Computed values

We ran MACE-MPA-0 (machine-learned potential) on Hf5CN4 (Immm) and found that its enthalpy of formation is -1.70 eV atom⁻¹.

We ran r2SCAN+D3(BJ) on alpha-AgF2 (Pbca) and found that its enthalpy of formation is -1.30 eV atom⁻¹. Experimentally, it has a formation enthalpy of -354 kJ/mol, or -1.22 eV/atom (298.15 K).

When ordered Ga<sub>0.8</sub>Al<sub>0.2</sub>N (I-4) is calculated with GGA-PBEsol, the enthalpy of formation is -0.80 eV atom⁻¹.

When a sheet of ordered Hf<sub>0.5</sub>Zr<sub>0.5</sub>S<sub>2</sub> (P2/m) (layer count 1) is calculated with PBE+D3(BJ), the enthalpy of formation is -1.60 eV atom⁻¹.

We ran PET-OMat-S (machine-learned potential) on MoGeSi (I4mm) and found that its enthalpy of formation is -0.27 eV atom⁻¹.

When PdPtSi<sub>2</sub> (Pmc2<sub>1</sub>) is calculated with GGA-PBEsol (remark: doubtful: it includes the strain energy of another functional's geometry), the enthalpy of formation is -0.67 eV atom⁻¹.

We ran PET-OMat-S (machine-learned potential) on a sheet of Sn<sub>3</sub>GeTe<sub>4</sub>Se<sub>4</sub> and found that its enthalpy of formation is -0.14 eV atom⁻¹.

We ran PET-OMAD-S (machine-learned potential) on BiW<sub>6</sub>Hf<sub>6</sub>Sb<sub>3</sub> (R3) and found that its enthalpy of formation is 0.08 eV atom⁻¹.

We ran GGA-PBE on ordered Mg<sub>0.75</sub>Zn<sub>0.25</sub>O (Pmmm) (remark: doubtful: it includes the strain energy of another functional's geometry) and found that its enthalpy of formation is -2.33 eV atom⁻¹.

We ran LDA on In2AlAs2Sb (P3m1) and found that its enthalpy of formation is -0.21 eV atom⁻¹.

We ran GGA-PBE on NbTi<sub>5</sub>N<sub>6</sub> (P-3m1) and found that its enthalpy of formation is -1.62 eV atom⁻¹.

When Mo<sub>3</sub>TiN<sub>2</sub> (Imm2) is calculated with PW91 (remark: doubtful: it includes the strain energy of another functional's geometry), the enthalpy of formation is -0.74 eV atom⁻¹.

When Ga<sub>3</sub>AsSb<sub>2</sub> (Imm2) is calculated with PBE+D3(BJ) (remark: doubtful: it includes the strain energy of another functional's geometry), the enthalpy of formation is -0.15 eV atom⁻¹.

When Hf<sub>8</sub>C<sub>5</sub> (R-3m) is calculated with GGA-PBEsol, the enthalpy of formation is -0.83 eV atom⁻¹.

We ran GGA-PBE on Co<sub>2</sub>Li (P6<sub>3</sub>/mmc) and found that its enthalpy of formation is 0.15 eV atom⁻¹.

We ran MACE-MPA-0 (machine-learned potential) on MoWGeSi<sub>3</sub> (P4mm) and found that its enthalpy of formation is -0.33 eV atom⁻¹.